Calculations on PdF₂ (space group No. 205) (temperature: 300, mass of: Pd, mass: 58.7) with Boltzmann equation in r2SCAN, with Pd's mass set to 58.7 (remark: without scattering by spins) yield an orientation-averaged phonon thermal conductivity at 300 K from the Boltzmann transport equation using r²SCAN and a modified mass for one element of 10.52 W/m-K, a lattice thermal conductivity along the most conductive direction at 300 K (BTE, r2SCAN, atomic mass of one element changed) of 10.52 W/m-K, a r2SCAN BTE phonon thermal conductivity κph in the direction of poorest heat conduction at 300 K, with one element assigned a different mass of 10.52 W/m-K, a ratio of κph along the most conductive direction to that along the least conductive at 300 K with one element assigned a different mass (Boltzmann transport, r²SCAN meta-GGA) of 1.00, a mean phonon thermal conductivity of the isotopically pure crystal at 300 K from the Boltzmann transport equation in r2SCAN, with the mass of one element altered of 10.63 W/m-K and a BTE-calculated LTC along the a axis at 300 K using r2SCAN with one element assigned a different mass of 10.52 W/m-K.
With Boltzmann equation in r2SCAN, with Yb's mass set to 40, we obtain for BaYbFe₆Pt₂Sb₂₄ (space group No. 148) (temperature: 300, mass of: Yb, mass: 40.0) an orientation-averaged phonon thermal conductivity at 300 K from the Boltzmann transport equation using r²SCAN and a modified mass for one element of 1.22 W/m-K, a lattice thermal conductivity along the most conductive direction at 300 K (BTE, r2SCAN, atomic mass of one element changed) of 1.30 W/m-K, a r2SCAN BTE phonon thermal conductivity κph in the direction of poorest heat conduction at 300 K, with one element assigned a different mass of 1.18 W/m-K, a ratio of κph along the most conductive direction to that along the least conductive at 300 K with one element assigned a different mass (Boltzmann transport, r²SCAN meta-GGA) of 1.10, a mean phonon thermal conductivity of the isotopically pure crystal at 300 K from the Boltzmann transport equation in r2SCAN, with the mass of one element altered of 1.23 W/m-K and an average phonon linewidth-to-frequency ratio at 300 K from the r2SCAN Boltzmann transport equation with the mass of one element modified of 2.18 %.